Relaxed structures from a DFT study of these cases:
- an N vacancy with added O near the interface of SiO2 on the polar faces of Al0.25Ga0.75N
- an N vacancy near the interface of SiO2 on the polar faces of Al0.25Ga0.75N

They can include metastable forms and reference structures, such as a clean host or a free molecule. Learned potentials proposed many of the starting structures, and made any amorphous part.

A periodic cell (Al20Ga59H6N74O74Si33, charge -1), relaxed in r2SCAN:
266
Lattice="11.4786 0 0 -0.4415 11.4701 0 0.8757 -0.6175 24.9292" pbc="T T T"
N 2.262 8.836 0.415
N 8.457 7.179 0.483
N 4.582 11.05 0.557
N 9.36 4.152 0.651
N 6.206 4.887 0.715
N 3.259 5.712 0.683
N 0.119 6.441 0.663
N 5.389 7.92 0.655
N 1.83 0.404 0.837
N 7.181 1.896 0.837
N 0.993 3.387 0.813
N 10.714 9.555 0.81
N 7.739 10.313 0.806
N 10.332 1.132 0.902
N 4.09 2.692 0.928
Ga 7.991 5.401 1.235
Ga 1.881 7.022 1.233
Ga 10.255 7.705 1.21
Ga 4.056 9.286 1.19
Ga 6.75 0.077 1.324
Ga 3.699 0.841 1.278
Ga 11.113 4.693 1.305
Ga 7.177 8.508 1.29
Al 1.009 10.056 1.256
Al 0.551 1.652 1.433
Ga 8.966 2.388 1.377
Ga 2.743 3.971 1.398
Al 4.98 6.164 1.351
Al 9.442 10.848 1.398
Ga 5.868 3.163 1.474
N 3.677 0.846 3.248
N 11.121 4.682 3.246
N 7.982 5.438 3.215
N 4.959 6.206 3.249
N 1.927 7 3.217
N 10.227 7.709 3.18
N 7.108 8.475 3.229
N 4.059 9.213 3.186
N 1.053 9.973 3.167
N 6.723 0.081 3.269
N 0.579 1.641 3.291
N 8.918 2.4 3.315
N 2.76 3.99 3.325
N 9.392 10.787 3.267
N 5.858 3.198 3.382
Ga 1.902 0.321 3.85
Ga 0.118 6.47 3.847
Al 5.373 7.974 3.843
Al 2.333 8.746 3.848
Ga 10.729 9.493 3.827
Ga 10.27 1.118 3.89
Ga 7.155 1.868 3.947
Ga 4.07 2.645 3.923
Ga 0.986 3.435 3.922
Ga 9.344 4.202 3.898
Al 6.267 4.962 3.906
Al 3.214 5.735 3.888
Ga 8.464 7.21 3.864
Ga 7.608 10.267 3.885
Ga 4.52 11.011 3.89
N 5.356 8.007 5.749
N 1.88 0.329 5.788
N 10.251 1.107 5.813
N 0.945 3.446 5.845
N 9.388 4.207 5.838
N 6.264 4.952 5.797
N 3.178 5.735 5.787
N 0.134 6.438 5.813
N 8.461 7.227 5.809
N 2.349 8.717 5.765
N 10.708 9.498 5.766
N 7.557 10.296 5.833
N 7.125 1.829 5.878
N 4.054 2.636 5.854
N 4.536 10.992 5.85
Ga 0.549 1.623 6.421
Ga 8.918 2.393 6.428
Al 11.127 4.687 6.435
Al 1.875 6.964 6.4
Ga 10.243 7.721 6.416
Al 4.081 9.235 6.42
Ga 0.996 10.01 6.405
Ga 9.365 10.777 6.399
Al 6.7 0.074 6.454
Ga 3.642 0.834 6.464
Ga 5.822 3.171 6.5
Ga 2.733 3.938 6.467
Ga 8.019 5.445 6.498
Ga 4.951 6.226 6.494
Ga 7.118 8.49 6.465
N 6.683 0.086 8.345
N 0.564 1.589 8.338
N 8.907 2.384 8.339
N 11.118 4.662 8.315
N 1.877 6.939 8.296
N 4.113 9.203 8.33
N 9.354 10.768 8.323
N 3.609 0.86 8.411
N 5.783 3.202 8.45
N 2.763 3.887 8.402
N 7.968 5.419 8.442
N 10.204 7.734 8.351
N 7.075 8.459 8.421
N 0.986 10.055 8.35
N 4.998 6.22 8.478
Ga 10.24 1.099 8.933
Ga 0.066 6.454 8.923
Ga 2.315 8.74 8.884
Al 1.862 0.364 8.974
Ga 7.141 1.89 8.993
Ga 0.97 3.379 9.018
Ga 9.354 4.156 9.014
Ga 10.668 9.511 8.978
Ga 7.584 10.264 8.964
Ga 4.479 11.016 8.974
Al 4.042 2.623 9.059
Al 6.258 4.93 9.14
Ga 3.215 5.661 9.052
Ga 8.449 7.21 9.08
Al 5.368 7.98 9.127
N 1.721 0.349 10.795
N 10.178 1.123 10.831
N 11.581 6.493 10.839
N 2.284 8.725 10.839
N 7.184 1.879 10.923
N 4.025 2.685 10.883
N 9.371 4.099 10.932
N 7.614 10.268 10.875
O 4.592 10.804 10.893
N 0.925 3.304 10.955
N 3.144 5.74 11.037
N 8.476 7.212 11.016
N 10.655 9.517 10.959
N 6.287 4.938 11.094
N 5.314 8.026 11.086
Al 1.814 6.976 11.222
Ga 0.977 10.073 11.234
Ga 6.74 0.101 11.481
Al 0.456 1.515 11.469
Al 8.932 2.361 11.539
Ga 11.154 4.668 11.505
Ga 9.347 10.831 11.476
Ga 5.764 3.086 11.567
Ga 7.164 8.512 11.647
Ga 2.7 3.862 11.665
Ga 8.119 5.401 11.7
Ga 10.251 7.721 11.706
Al 3.938 9.25 11.673
Ga 4.936 6.204 11.81
Ga 3.507 1.059 12.307
O 11.626 0.975 13.101
O 6.775 -0.233 13.231
O 9.218 2.156 13.244
O 5.495 2.261 13.181
H 2.662 3.856 13.198
O 11.417 5.184 13.227
H 10.485 7.87 13.213
O 3.121 9.202 13.238
O 8.741 5.333 13.412
O 7.544 8.867 13.412
O 4.989 6.203 13.651
O 9.003 11.068 13.66
Si 10.241 1.109 13.913
Si 7.455 10.365 13.98
Si 10.145 5.276 14.203
Si 5.452 2.444 14.763
Si 3.227 9.237 14.862
O 6.526 3.639 15.025
Si 4.358 6.346 15.128
O 4.293 10.401 15.13
O 3.921 2.771 15.201
O 10.288 4.021 15.22
O 10.22 6.571 15.222
O 3.125 5.276 15.288
O 10.672 1.477 15.435
O 3.715 7.801 15.36
O 6.97 10.469 15.524
O 5.924 1.192 15.675
O 1.305 3.221 15.652
Si 2.828 3.775 15.829
O 1.873 9.502 15.758
Si 5.502 11.073 15.937
Si 11.208 2.941 15.963
O 8.001 5.54 16.127
Si 7.356 4.046 16.326
O 5.389 6.264 16.412
Si 9.142 6.685 16.404
O 8.73 8.264 16.595
O 10.952 9.727 16.722
O 8.389 2.913 16.835
Si 1.025 9.421 17.141
O 3.109 3.821 17.409
Si 9.517 9.418 17.431
O 6.278 4.129 17.547
O 5.195 10.695 17.47
O 10.87 3.018 17.564
O 8.607 10.735 17.746
Si 5.832 5.652 17.859
O 9.713 6.271 17.869
O 1.106 7.983 17.944
Si 9.348 2.928 18.15
O 1.552 10.569 18.195
O 7.134 6.266 18.667
Si 3.248 4.654 18.763
O 4.547 5.632 18.829
O 1.96 5.612 18.94
O 9.932 8.907 18.919
Si 5.542 -0.349 19.014
O 9.177 1.577 19.007
Si 8.671 5.783 19.017
Si 8.599 0.077 19.104
O 8.893 4.172 19.107
O 4.579 0.955 19.163
Si 1.497 7.12 19.279
O 7.03 0.126 19.395
Si 1.781 -0.335 19.71
O 3.436 3.483 19.848
O 4.596 9.798 19.839
O 2.15 1.226 19.906
O 2.736 7.889 19.978
Si 3.625 1.903 20.085
O 11.292 10.886 20.145
Si 10.077 9.837 20.242
O 11.753 6.887 20.349
O 9.098 6.479 20.405
O 8.771 10.761 20.391
Si 3.378 9.177 20.715
O 2.256 10.341 20.781
Si 10.374 7.137 21.146
O 10.258 8.733 21.389
O 4.314 1.921 21.542
O 5.76 -0.25 22.082
O 3.671 8.707 22.254
Si 5.227 1.161 22.605
O 10.228 6.487 22.667
O 6.166 8.627 23.127
O 5.334 4.179 23.202
O 1.568 7.302 23.188
O 8.765 4.106 23.334
O 11.486 4.225 23.258
O 2.734 4.708 23.302
O 6.43 1.931 23.379
O 10.153 1.904 23.35
O 7.415 6.256 23.37
O 8.171 -0.563 23.537
O 1.519 0.88 23.461
O 4.681 6.6 23.498
O 8.738 8.333 23.511
Si 2.683 8.389 23.522
Ga 5.988 10.358 23.509
Ga 1.159 5.568 23.639
O 1.957 9.86 23.634
O 10.309 10.358 23.604
O 4.103 0.638 23.734
Ga 7.004 3.719 23.705
Si 8.97 6.753 23.673
Si 10.184 3.45 23.763
Si 4.185 5.072 23.81
Si 6.149 7.225 23.806
Ga 11.253 0.599 23.855
Si 2.679 -0.062 24.008
Si 8.834 9.857 23.966
H 8.014 1.251 24.741
H 1.896 2.758 24.717
H 11.539 9.028 24.718
H 5.062 2.125 24.846

A periodic cell (Al20Ga59H6N74O74Si33, net moment 1 μB), relaxed in r2SCAN:
266
Lattice="11.4786 0 0 -0.4415 11.4701 0 0.8757 -0.6175 24.9292" pbc="T T T"
N 2.27 8.832 0.428
N 8.465 7.173 0.487
N 4.59 11.05 0.569
N 9.37 4.149 0.666
N 6.213 4.886 0.729
N 3.267 5.71 0.698
N 0.129 6.439 0.679
N 5.396 7.92 0.666
N 1.002 3.386 0.827
N 10.723 9.553 0.824
N 7.749 10.312 0.821
N 1.841 0.405 0.851
N 10.341 1.129 0.915
N 7.191 1.895 0.85
N 4.1 2.691 0.942
Ga 8 5.399 1.238
Ga 1.89 7.022 1.242
Ga 10.263 7.703 1.214
Ga 4.064 9.286 1.194
Ga 6.759 0.075 1.328
Ga 3.709 0.84 1.284
Ga 11.123 4.691 1.314
Ga 7.186 8.506 1.292
Al 1.019 10.056 1.261
Al 0.56 1.65 1.44
Ga 8.977 2.385 1.385
Ga 2.752 3.97 1.406
Al 4.989 6.164 1.358
Al 9.452 10.847 1.408
Ga 5.878 3.162 1.482
N 7.996 5.438 3.225
N 1.938 7.001 3.233
N 10.238 7.71 3.192
N 7.12 8.475 3.239
N 4.07 9.214 3.2
N 1.065 9.973 3.18
N 6.735 0.081 3.28
N 3.689 0.846 3.263
N 0.591 1.64 3.304
N 8.932 2.399 3.329
N 2.771 3.99 3.34
N 11.134 4.681 3.261
N 4.97 6.207 3.26
N 9.406 10.786 3.283
N 5.871 3.198 3.395
Ga 0.129 6.471 3.85
Al 5.386 7.976 3.846
Ga 10.742 9.492 3.833
Ga 1.912 0.32 3.852
Ga 10.284 1.118 3.897
Ga 7.168 1.867 3.949
Ga 4.083 2.646 3.924
Ga 0.997 3.432 3.927
Ga 9.356 4.203 3.902
Al 6.281 4.965 3.906
Al 3.226 5.737 3.891
Ga 8.476 7.211 3.867
Al 2.344 8.748 3.856
Ga 7.621 10.265 3.887
Ga 4.534 11.01 3.891
N 1.893 0.329 5.801
N 10.27 1.107 5.831
N 9.402 4.207 5.849
N 6.28 4.957 5.804
N 3.192 5.74 5.798
N 0.147 6.439 5.825
N 8.476 7.23 5.819
N 5.37 8.011 5.76
N 2.362 8.722 5.785
N 10.726 9.5 5.782
N 7.573 10.298 5.845
N 7.143 1.831 5.888
N 4.07 2.639 5.865
N 0.958 3.442 5.859
N 4.553 10.994 5.864
Ga 3.656 0.835 6.449
Ga 0.566 1.62 6.433
Ga 8.935 2.394 6.429
Al 11.142 4.688 6.435
Al 1.887 6.966 6.401
Ga 10.257 7.723 6.419
Al 4.096 9.238 6.421
Ga 1.009 10.014 6.416
Ga 9.381 10.776 6.402
Al 6.72 0.077 6.454
Ga 5.844 3.176 6.487
Ga 2.745 3.943 6.457
Ga 8.035 5.449 6.497
Ga 4.967 6.231 6.491
Ga 7.133 8.492 6.467
N 8.926 2.383 8.348
N 11.139 4.659 8.32
N 1.89 6.942 8.305
N 4.128 9.214 8.346
N 9.372 10.767 8.335
N 6.703 0.092 8.36
N 3.626 0.865 8.412
N 0.591 1.579 8.369
N 5.806 3.209 8.449
N 2.779 3.893 8.401
N 7.986 5.424 8.449
N 10.221 7.741 8.362
N 7.089 8.463 8.432
N 1.005 10.067 8.383
N 5.015 6.229 8.488
Ga 10.254 1.096 8.934
Ga 0.076 6.454 8.921
Ga 2.33 8.739 8.887
Ga 4.502 11.025 8.945
Al 1.892 0.363 8.975
Ga 7.161 1.899 8.995
Al 4.069 2.636 8.997
Ga 0.987 3.383 9.02
Ga 9.372 4.159 9.008
Ga 3.232 5.667 9.038
Ga 10.686 9.514 8.991
Ga 7.604 10.264 8.966
Al 6.276 4.936 9.134
Ga 8.465 7.215 9.08
Al 5.383 7.989 9.132
N 10.225 1.113 10.836
N 4.043 2.649 10.841
N 11.589 6.489 10.839
N 2.304 8.706 10.843
N 1.852 0.357 10.869
N 7.208 1.891 10.936
N 9.39 4.099 10.925
N 7.624 10.275 10.881
O 4.506 10.92 10.945
N 0.95 3.3 10.966
N 3.16 5.72 11.032
N 8.486 7.219 11.019
N 10.691 9.54 10.981
N 6.285 4.928 11.096
N 5.311 8.064 11.104
Al 1.825 6.955 11.206
Ga 1.013 10.043 11.3
Ga 6.782 0.12 11.502
Al 0.478 1.526 11.497
Al 8.971 2.364 11.534
Ga 11.164 4.669 11.511
Ga 9.36 10.832 11.505
Ga 5.79 3.084 11.594
Ga 2.71 3.87 11.671
Ga 8.132 5.4 11.691
Ga 10.266 7.719 11.716
Ga 7.178 8.516 11.66
Al 3.925 9.273 11.692
Ga 3.57 1.007 11.801
Ga 4.945 6.212 11.807
O 11.659 0.951 13.115
O 5.378 2.165 13.141
O 6.785 -0.255 13.237
O 9.254 2.144 13.233
H 2.751 3.787 13.194
O 11.425 5.181 13.23
H 10.506 7.876 13.22
O 3.004 9.428 13.205
O 8.748 5.315 13.394
O 7.565 8.857 13.422
O 4.998 6.176 13.635
O 9.019 11.059 13.645
Si 10.263 1.096 13.921
Si 7.472 10.352 13.994
Si 10.144 5.269 14.201
Si 5.397 2.386 14.736
Si 3.163 9.27 14.834
O 6.49 3.582 14.942
Si 4.293 6.34 15.081
O 3.514 7.745 15.141
O 4.37 10.271 15.128
O 3.877 2.709 15.204
O 10.27 4.008 15.205
O 3.12 5.214 15.249
O 10.196 6.567 15.209
O 10.663 1.464 15.444
O 7.002 10.474 15.536
O 5.885 1.141 15.641
O 1.276 3.201 15.657
Si 2.804 3.737 15.837
O 1.87 9.577 15.787
Si 5.515 11.033 15.95
Si 11.179 2.938 15.975
O 7.936 5.561 16.047
Si 7.298 4.062 16.248
O 5.295 6.377 16.389
Si 9.094 6.687 16.373
O 8.714 8.272 16.577
O 10.933 9.741 16.719
O 8.328 2.947 16.804
Si 1.002 9.448 17.161
O 3.076 3.813 17.411
O 6.181 4.176 17.427
Si 9.497 9.422 17.427
O 5.181 10.689 17.478
O 10.808 3.032 17.562
O 8.579 10.733 17.744
Si 5.768 5.694 17.803
O 9.651 6.247 17.832
O 1.097 7.996 17.933
Si 9.276 2.943 18.13
O 1.518 10.586 18.225
O 7.081 6.277 18.613
Si 3.216 4.654 18.763
O 4.506 5.644 18.799
O 1.926 5.613 18.936
O 9.919 8.916 18.914
Si 5.512 -0.352 19.024
O 9.114 1.586 18.975
Si 8.609 5.787 18.992
Si 8.565 0.079 19.099
O 8.808 4.174 19.093
O 4.547 0.952 19.163
Si 1.466 7.124 19.274
O 6.999 0.12 19.403
Si 1.757 -0.327 19.746
O 3.422 3.488 19.85
O 4.565 9.793 19.84
O 2.132 1.233 19.945
O 2.699 7.888 19.986
Si 3.61 1.908 20.099
Si 10.049 9.843 20.245
O 11.27 10.887 20.178
O 11.707 6.896 20.325
O 9.048 6.489 20.373
O 8.748 10.775 20.384
Si 3.351 9.171 20.724
O 2.236 10.34 20.806
Si 10.327 7.136 21.124
O 10.204 8.728 21.385
O 4.323 1.928 21.545
O 5.763 -0.247 22.087
O 3.663 8.697 22.257
Si 5.231 1.165 22.611
O 10.196 6.474 22.639
O 6.161 8.627 23.137
O 5.339 4.178 23.215
O 1.562 7.302 23.206
O 11.487 4.231 23.272
O 2.738 4.7 23.319
O 6.435 1.93 23.39
O 10.158 1.902 23.367
O 8.771 4.108 23.356
O 7.408 6.25 23.378
O 1.525 0.879 23.478
O 4.678 6.6 23.513
O 8.735 8.326 23.534
Si 2.686 8.384 23.532
Ga 5.995 10.361 23.511
O 8.179 -0.566 23.553
Ga 1.167 5.566 23.65
O 10.317 10.351 23.617
O 4.109 0.641 23.743
Ga 7.009 3.718 23.712
Si 8.966 6.743 23.673
O 1.965 9.857 23.655
Si 10.19 3.449 23.776
Si 4.189 5.07 23.822
Si 6.148 7.225 23.814
Ga 11.258 0.594 23.861
Si 2.687 -0.062 24.019
Si 8.841 9.852 23.978
H 1.906 2.756 24.731
H 11.546 9.028 24.731
H 8.025 1.251 24.754
H 5.074 2.124 24.859

A periodic cell (Al20Ga59H6N74O74Si33, net moment 1 μB), relaxed in r2SCAN:
266
Lattice="11.4786 0 0 -0.4415 11.4701 0 0.8757 -0.6175 24.9292" pbc="T T T"
N 2.279 8.845 0.442
N 8.481 7.184 0.483
N 4.606 11.067 0.583
N 9.387 4.162 0.68
N 6.225 4.902 0.745
N 3.278 5.724 0.719
N 0.143 6.451 0.7
N 5.407 7.938 0.681
N 1.018 3.401 0.844
N 10.739 9.571 0.836
N 7.768 10.327 0.826
N 1.856 0.416 0.866
N 10.357 1.14 0.922
N 7.207 1.91 0.863
N 4.116 2.708 0.961
Ga 8.016 5.415 1.246
Ga 10.277 7.72 1.224
Ga 4.077 9.305 1.21
Ga 6.777 0.089 1.34
Ga 3.725 0.856 1.3
Ga 11.138 4.706 1.333
Ga 1.903 7.039 1.262
Ga 7.204 8.521 1.298
Al 1.034 10.071 1.283
Ga 8.996 2.398 1.397
Ga 2.767 3.985 1.43
Al 5.003 6.182 1.373
Al 9.468 10.862 1.425
Al 0.575 1.664 1.452
Ga 5.895 3.178 1.499
N 8.018 5.464 3.235
N 1.957 7.03 3.249
N 10.259 7.736 3.204
N 7.141 8.499 3.248
N 4.089 9.242 3.216
N 1.085 9.998 3.196
N 6.756 0.103 3.294
N 3.709 0.869 3.28
N 0.611 1.661 3.315
N 8.957 2.421 3.341
N 11.155 4.705 3.279
N 4.989 6.235 3.275
N 9.428 10.81 3.299
N 5.893 3.222 3.412
N 2.79 4.015 3.363
Ga 1.931 0.343 3.871
Ga 10.309 1.141 3.918
Ga 4.103 2.67 3.94
Ga 1.014 3.451 3.946
Ga 9.376 4.227 3.915
Al 6.302 4.994 3.914
Al 3.244 5.768 3.907
Ga 0.15 6.498 3.866
Ga 8.499 7.238 3.878
Al 5.405 8.005 3.86
Al 2.365 8.777 3.877
Ga 10.766 9.517 3.855
Ga 7.644 10.289 3.901
Ga 4.554 11.036 3.911
Ga 7.194 1.889 3.958
N 1.919 0.36 5.817
N 6.304 4.996 5.81
N 3.213 5.784 5.811
N 0.176 6.474 5.839
N 8.504 7.267 5.829
N 5.392 8.05 5.776
N 2.387 8.763 5.803
N 10.761 9.535 5.802
N 10.305 1.139 5.851
N 7.175 1.862 5.897
N 4.094 2.672 5.883
N 0.979 3.466 5.877
N 9.428 4.238 5.862
N 7.603 10.331 5.858
N 4.578 11.029 5.889
Ga 8.968 2.423 6.444
Al 11.169 4.725 6.445
Al 1.911 7.016 6.427
Ga 10.287 7.761 6.439
Al 4.114 9.272 6.45
Ga 9.414 10.806 6.424
Al 6.751 0.111 6.463
Ga 3.672 0.867 6.467
Ga 0.601 1.643 6.471
Ga 5.879 3.21 6.478
Ga 2.764 3.988 6.454
Ga 8.063 5.486 6.501
Ga 4.99 6.27 6.5
Ga 7.159 8.526 6.478
Ga 1.042 10.052 6.461
N 11.171 4.702 8.328
N 1.919 7.011 8.33
N 6.741 0.137 8.374
N 3.652 0.911 8.439
N 0.64 1.6 8.416
N 8.96 2.414 8.366
N 5.846 3.252 8.437
N 2.8 3.954 8.392
N 10.258 7.785 8.375
N 7.116 8.505 8.441
N 4.152 9.263 8.383
N 1.048 10.122 8.42
N 9.411 10.806 8.351
N 8.015 5.465 8.45
N 5.039 6.275 8.498
Al 4.097 2.705 8.941
Ga 0.111 6.502 8.941
Ga 4.538 11.075 8.924
Ga 10.295 1.128 8.96
Ga 7.193 1.944 9.001
Ga 1.017 3.423 9.022
Ga 9.405 4.199 9.001
Ga 3.245 5.729 9.043
Ga 2.345 8.805 8.996
Ga 10.743 9.559 9.042
Ga 7.647 10.3 8.971
Al 1.936 0.383 9.081
Al 6.303 4.98 9.12
Ga 8.502 7.26 9.08
Al 5.411 8.034 9.147
N 4.077 2.748 10.779
N 10.283 1.153 10.867
N 9.42 4.135 10.911
N 0.148 6.537 10.861
N 2.356 8.764 10.939
N 7.647 10.319 10.886
N 1.987 0.428 11.019
N 7.227 1.941 10.965
N 0.98 3.36 10.961
N 3.179 5.768 11.035
N 8.509 7.25 11.015
N 10.717 9.583 10.974
O 4.509 11.055 10.987
N 6.301 4.953 11.082
N 5.349 8.117 11.126
Al 1.859 7.026 11.249
Ga 6.847 0.162 11.523
Al 0.542 1.595 11.545
Al 9.011 2.41 11.541
Ga 11.188 4.723 11.497
Ga 9.407 10.853 11.496
Ga 3.722 1.078 11.602
Ga 5.796 3.116 11.558
Ga 2.722 3.939 11.649
Ga 8.149 5.433 11.652
Ga 10.299 7.788 11.712
Ga 7.219 8.55 11.664
Al 3.969 9.344 11.713
Ga 4.963 6.243 11.791
Ga 1.015 10.071 11.803
O 5.026 1.879 13.003
O 11.677 1.139 13.184
O 9.197 2.152 13.243
H 2.804 3.744 13.16
O 11.384 5.149 13.243
H 10.46 7.859 13.23
O 6.837 -0.212 13.258
O 3.256 9.782 13.268
O 8.682 5.243 13.365
O 7.595 8.889 13.429
O 5.015 5.998 13.607
O 9.072 11.08 13.624
Si 10.246 1.142 13.928
Si 7.533 10.387 13.996
Si 10.078 5.228 14.17
Si 5.183 2.134 14.641
O 3.232 7.566 14.659
O 6.375 3.265 14.793
Si 3.222 9.172 14.791
Si 4.166 6.27 14.955
O 3.719 2.584 15.154
O 10.169 3.98 15.192
O 3.062 5.105 15.226
O 10.085 6.532 15.165
O 4.642 9.643 15.359
O 5.544 0.823 15.488
O 10.556 1.444 15.485
O 7.099 10.535 15.547
O 1.16 3.169 15.672
Si 2.703 3.649 15.826
O 1.977 9.518 15.802
O 7.775 5.499 15.899
Si 11.066 2.925 15.993
Si 5.543 10.818 15.975
Si 7.135 3.978 16.068
O 5.093 6.505 16.305
Si 8.954 6.615 16.298
O 8.663 8.217 16.566
O 10.952 9.644 16.679
O 8.153 2.926 16.759
O 5.941 4.195 17.147
Si 1.031 9.379 17.134
O 2.983 3.709 17.397
Si 9.504 9.348 17.395
O 5.258 10.672 17.532
O 10.65 3.056 17.562
Si 5.627 5.707 17.646
O 9.498 6.111 17.739
O 8.596 10.664 17.742
O 1.117 7.925 17.906
Si 9.108 2.92 18.088
O 1.526 10.525 18.199
O 6.953 6.222 18.481
Si 3.158 4.58 18.728
O 4.414 5.606 18.696
O 8.996 1.546 18.906
O 1.866 5.528 18.939
Si 8.464 5.729 18.928
O 9.938 8.852 18.883
Si 5.529 -0.428 19.081
Si 8.557 0.011 19.089
O 8.603 4.115 19.077
O 4.573 0.882 19.208
Si 1.426 7.05 19.263
O 7.013 -0.003 19.497
Si 1.775 -0.384 19.721
O 3.439 3.435 19.821
O 4.555 9.695 19.843
O 2.143 1.179 19.922
O 2.644 7.81 20.012
Si 3.617 1.859 20.103
Si 10.065 9.788 20.212
O 11.294 10.818 20.154
O 8.949 6.464 20.282
O 11.628 6.826 20.266
O 8.796 10.753 20.367
Si 3.329 9.093 20.724
O 2.245 10.289 20.788
Si 10.241 7.077 21.056
O 10.165 8.668 21.35
O 4.308 1.918 21.559
O 5.746 -0.253 22.103
O 3.652 8.645 22.259
Si 5.233 1.169 22.624
O 10.116 6.425 22.571
O 5.337 4.172 23.24
O 1.536 7.321 23.24
O 6.159 8.637 23.151
O 11.485 4.26 23.284
O 2.744 4.713 23.337
O 6.447 1.931 23.387
O 10.181 1.915 23.377
O 8.771 4.104 23.376
O 7.4 6.257 23.392
O 1.541 0.889 23.491
O 4.685 6.602 23.534
O 8.75 8.331 23.54
Si 2.682 8.387 23.549
Ga 6.007 10.372 23.524
O 8.191 -0.561 23.555
O 10.331 10.358 23.605
Ga 7.012 3.719 23.728
Ga 1.177 5.576 23.673
Si 8.959 6.745 23.666
O 1.995 9.874 23.654
O 4.122 0.664 23.772
Si 10.2 3.46 23.791
Si 4.196 5.075 23.846
Si 6.149 7.237 23.832
Ga 11.273 0.599 23.868
Si 2.704 -0.049 24.035
Si 8.858 9.86 23.98
H 1.926 2.775 24.748
H 11.562 9.046 24.743
H 8.041 1.268 24.766
H 5.082 2.142 24.878
